Computed values

Q: What does r2SCAN meta-GGA give for tetragonal Ag1 Co4 Cu1 (P4/nmm, #129) (2 + 2 superlattice) (remark: doubtful: it includes the strain energy of another functional's geometry)?
A: The formation energy is 0.22 eV/atom.

Q: What does MS1 give for cubic Al1 Co2 (Fd-3m, #227) (remark: doubtful: it includes the strain energy of another functional's geometry)?
A: The formation energy is -0.27 eV/atom.

Task: estimate the DFT (PBEsol) result for trigonal C2 Hf2 Nb2 S1 Se1 (P3m1, #156) (2 + 2 superlattice).
Answer: formation energy -1.11 eV/atom

Task: estimate the AM05 result for AgInSe2 (R-3m).
Answer: formation energy -0.31 eV/atom
Experiment gives AgInSe2 (I-42d) a formation enthalpy of -241.8 kJ/mol.

Q: What does DFT (PBEsol) give for Sc3Ru2Fe (P4/mmm)?
A: The formation energy is -0.35 eV/atom.

Task: estimate the DFT (PBEsol) result for AlGaS2Te (Imm2) (1 + 1 superlattice).
Answer: formation energy -0.71 eV/atom

Q: What does MACE-MPA-0 (machine-learned potential) give for Rh2BiSbS2 (P21) (4 + 4 superlattice)?
A: The formation energy is -0.49 eV/atom.

Q: What does rSCAN give for CuBSeS (P-4) (2 + 2 superlattice)?
A: The formation energy is -0.31 eV/atom.